formula	symmetry	case	theory	remark	hole mass (harmonic mean over directions) [m_e]
Hf2CuLaO6	#123	on the lattice of LaCuTi2O6	PBE	doubtful	2.711
tetragonal strontium titanate	-	-2% biaxial strain in the (001) plane	AM05+U	doubtful	1.694
AgLi7O4	#215	on the lattice of NaLi7O4	PBEsol	-	1.796
Al8Te2Se3S3	#8	-	rev-vdW-DF2	-	0.646